[r2SCAN+U shifted to the HSE06 gap] BaNiCo3O8 in #166: computed absorption onset energy minus bandgap = 0.18 eV, lowest photon energy with direct absorption coefficient α_dir ≥ 10 μm⁻¹ = 1.22 eV, direct-transition absorption coefficient α(589 nm) = 4.3 per μm, ideal solar conversion efficiency of a 0.5 micron thick PV cell without phonon-assisted absorption = 26.7 %
[r2SCAN+rVV10 shifted to the HSE06 gap] C4H10Hg2O6P2 in #14: lowest photon energy with direct absorption coefficient α_dir ≥ 1 μm⁻¹ = 4.66 eV, computed absorption onset energy minus bandgap = 0.15 eV, lowest photon energy with direct absorption coefficient α_dir ≥ 10 μm⁻¹ = 4.67 eV, direct-transition absorption coefficient α(589 nm) = 0.00 per μm, ideal solar conversion efficiency of a 0.5 micron thick PV cell without phonon-assisted absorption = 0.0 %
[r2SCAN+rVV10] Nd4S3Br6 in #15: a-axis hole mass mh,a = 3.5 m0, hole mass along the b-axis = 5.1 m0, effective mass of holes along c* = 8.0 m0
[r2SCAN+rVV10] C9H19NO7 in #1: ΔHf = -0.5 eV per atom
[r²SCAN] CaPdGa2Al in Imm2: magnitude of the Pd quadrupole coupling constant = 56.1 MHz, Pd NQR frequency ν_NQR (highest line) = 14.9 MHz, electric field gradient Vzz at Al = 1.31 ×10²¹ V/m², asymmetry parameter of the electric field gradient at Al = 0.62, magnitude of the Al quadrupole coupling constant = 4.66 MHz, Al NQR frequency ν_NQR (highest line) = 1.31 MHz
[r²SCAN] Ca8In2Sn in C2/m: mean atomic volume = 33 Å³/atom
[r²SCAN] CaLa2Pd4Sb3 in #115: 5d orbital population per La atom (occupied states) = 2.1, centroid of the occupied La 5d PDOS (EF = 0) = -2.28 eV, 4f orbital population per La atom (occupied states) = 0.2, centroid of the occupied La 4f PDOS (EF = 0) = -1.85 eV, 4d orbital population per Pd atom (occupied states) = 9.4, centroid of the occupied Pd 4d PDOS (EF = 0) = -3.23 eV
[r²SCAN] Mg2CdO3 in #164: Pugh's ratio B/G = 1.75, longitudinal sound velocity vL = 7.12 km/s, transverse wave speed cT = 4.05 km/s, mean sound speed = 4.51 km/s, θ_Debye = 612 K, minimum phonon thermal conductivity = 1.8 W/m·K
[r²SCAN] KAl(CO3)2 in #148: splitting of the top two valence bands = 0.00 eV
[r2SCAN+U] Na4LiVCl8 in #65: ΔHf = -1.9 eV per atom
[r2SCAN+U] Li2Tl2NiF6 in R-3m: effective hole mass parallel to the ab plane = 3.6 m0, mh* (∥ c) = 36 m0
[r2SCAN+U] PbNi3(P2O7)2 in #14: NN P–O separation = 1.51 angstrom, NN Ni–O separation = 2.05 angstrom, NN Pb–O separation = 2.58 angstrom
[r2SCAN+rVV10 shifted to the HSE06 gap] ThS3 in P21/m: refractive index at 589 nm normal to the ab plane = 2.42, n (E ∥ b, λ = 589 nm) = 2.56, refractive index for 589 nm light polarised parallel to the a-axis = 2.67
[r2SCAN+rVV10] K2SeBr4 in I4/mmm: mean atomic volume = 33 Å³/atom
[r2SCAN+rVV10] C17H18N2O2 in #2: 2p orbital population per C atom (occupied states) = 2.8, C 2p-band center vs. VBM (occupied states) = -5.20 eV, 1s orbital population per H atom (occupied states) = 0.7, H 1s-band center vs. VBM (occupied states) = -5.94 eV, 2p orbital population per O atom (occupied states) = 4.4, O 2p-band center vs. VBM (occupied states) = -4.23 eV
[r²SCAN] YCo3Cu2 in #191: 4d orbital population per Y atom (occupied states) = 2.4, centroid of the occupied Y 4d PDOS (EF = 0) = -2.77 eV, 3d orbital population per Co atom (occupied states) = 7.8, centroid of the occupied Co 3d PDOS (EF = 0) = -2.40 eV, 3d orbital population per Cu atom (occupied states) = 9.7, centroid of the occupied Cu 3d PDOS (EF = 0) = -3.44 eV